DFT results

PET-OMat-S (machine-learned potential) run on monoclinic Al5Pt3 in C2/m (remark: without LO-TO splitting) finished: ω_max(Γ) = 377 cm-1
HSE06 run on hexagonal InTi4C2O in P-6m2 (remark: without LO-TO splitting) finished: ω_max(Γ) = 686 cm-1
EV93 run on triclinic C12H16Cl4N2O6Pt in P-1, under 8 GPa pressure finished: me* = 1.37 m_0
PBEsol run on cubic TiCd6O8 in Fm-3m, under 6 GPa pressure (remark: doubtful: the gap is so narrow that the bands may be inverted) finished: me* = 0.20 m_0
PBEsol run on monoclinic Ni3PtFe2Mn2 in C2/m finished: cell parameter a = 8.821 Å, lattice parameter b = 5.072 Å, length of lattice vector c = 5.068 Å, mass density = 10.59 g/cm3, mean nearest-neighbour (NN) spacing = 2.534 Å, lattice angle β of the conventional cell = 124.9 degrees
CHGNet 0.3.0 (machine-learned potential) run on trigonal WV2N3 in P3 finished: V/N = 10.0 Å³/atom
rev-vdW-DF2 run on hexagonal WSe2 in P-6m2, +3% biaxial strain parallel to (0001) finished: calculated electronic band gap = 0.81 eV [lab value: unstrained WSe2 (2H, P63/mmc): band gap 1.2 eV (bulk, indirect)]
PET-OMat-S (machine-learned potential) run on orthorhombic Al4RhCoIr in Amm2 finished: V/N = 14.4 Å³/atom
HSE06 run on triclinic GaAlZn2Ag2S6 in P1 finished: V/N = 21.1 Å³/atom
PBEsol run on orthorhombic Ru6TiSi5 in Cmmm, uniaxial [010] strain of -1% finished: density of electronic states g(E) within roughly 0.4 eV on either side of the Fermi level = 0.201 states/eV per atom, E_strain = 1.190 meV atom⁻¹, longitudinal stress in uniaxial tension (+) or compression (−) = -2.972 GPa
SCAN+rVV10 run on monoclinic BiBaO3 in C2/m, uniaxial [001] strain of -3% finished: calculated Eg^dir = 1.365 eV
AM05 run on triclinic SnIn2S5 in P1 finished: hole eff. mass (directional harmonic avg.) = 0.892 m_0
revTPSS run on Sn3Ge2 in Cm finished: density of electronic states g(E) within roughly 0.2 eV on either side of the Fermi level = 0.429 states/eV per atom
PBEsol run on Rh8Li3ZnGe4 in I4/mmm finished: mass density = 9.633 g/cm3, mean nearest-neighbour (NN) spacing = 2.534 Å, cell parameter a = 5.949 Å, length of lattice vector c = 11.69 Å, average distance from the Rh site to its 14 nearest neighbors = 2.731 Å
PBEsol run on monoclinic FeRuP2 in P21/m, +1% biaxial strain parallel to (001) finished: longest Ru bond length in the first coordination shell = 2.484 Å, perpendicular strain ε⊥ along the (001) normal = -0.815 %
HSE06 run on monoclinic Au2CO3 in P21/m finished: calculated electronic band gap = 1.58 eV
LDA run on tetragonal O in I4/mmm, at 4 GPa, starting from the I4/mmm structure finished: calculated electronic band gap = 0.00 eV
PET-OMAD-S (machine-learned potential) run on cubic AuMgSb in F-43m, +1% biaxial strain parallel to (001) (remark: without LO-TO splitting) finished: ω_max(Γ) = 202 cm-1
r2SCAN-L run on hexagonal RuZr6TeSe in P-6 finished: enthalpy of formation = -0.66 eV per atom
optB86b-vdW run on hexagonal PbIrZr in P-62m finished: density of electronic states g(E) within roughly 0.2 eV on either side of the Fermi level = 0.216 states/eV per atom
r2SCAN run on Mo3Ru2Ni in P-6m2 finished: elastic stiffness constant C33 = 483.9 GPa, elastic stiffness constant C44 = 104.8 GPa, Poisson's ratio (Voigt–Reuss–Hill average) = 0.333, longitudinal wave velocity of the polycrystalline aggregate = 6.193 km s⁻¹, transverse elastic wave velocity in the polycrystal = 3.099 km s⁻¹, θD from elastic constants = 428.4 K
PBEsol run on hexagonal Co3N in P6322, -1% biaxial strain parallel to (11-20) finished: perpendicular strain ε⊥ along the (11-20) normal = 1.018 %
r2SCAN run on monoclinic CdGePAs in C2 finished: calculated electronic band gap = 0.65 eV
r2SCAN run on In3Al2BP6 in P3m1, at 3 GPa finished: volume change = -3.409 %